1. monoclinic Sr4S3O (C2/m, #12): r2SCAN+rVV10 directionally averaged hole effective mass (harmonic mean) 0.559 m_e
2. rhombohedral GaAlSe3 (R3c, #161): DFT-r2SCAN directionally averaged hole effective mass (harmonic mean) 0.488 m_e, Voigt–Reuss–Hill shear modulus 33.68 GPa, Hill Young's modulus E_H 88.56 GPa, C11 136.8 GPa, C12 63.60 GPa